PET-OMAD-S (machine-learned potential) predicts that ZrTi$_{3}$Si$_{4}$ in Pm has a G$_{H}$ of 94.28 GPa and an aggregate Young's modulus Y (VRH) of 231.8 GPa.
MACE-MPA-0 (machine-learned potential) gives wurtzite CuCl in P6$_{3}$mc a G$_{H}$ of 9.33 GPa, an aggregate Young's modulus Y (VRH) of 25.79 GPa, an elastic stiffness c11 of 46.75 GPa, an elastic stiffness c12 of 30.64 GPa, an elastic stiffness c13 of 29.01 GPa and an elastic stiffness c33 of 61.02 GPa. In experiments on CuCl (F-43m), the shear modulus is 8.9 GPa and the Young's modulus is 24.8 GPa.
PET-OMat-S (machine-learned potential) predicts that WReO$_{6}$ in P4/mmm has a G$_{H}$ of 134.7 GPa, an aggregate Young's modulus Y (VRH) of 337.2 GPa, an elastic stiffness c11 of 601.2 GPa, an elastic stiffness c12 of 41.64 GPa, an elastic stiffness c13 of 37.72 GPa and an elastic stiffness c33 of 597.9 GPa.
SevenNet-l3i5 (machine-learned potential) predicts that Fe$_{6}$Co$_{5}$Pd in Pmmm has a G$_{H}$ of 56.10 GPa, an aggregate Young's modulus Y (VRH) of 154.2 GPa, a VRH Poisson's ratio of 0.374, a v$_{L}$ (polycrystal) of 5.676 km/s, a polycrystalline shear wave velocity of 2.547 km/s and a Θ$_{D}$ (elastic) of 375.9 K.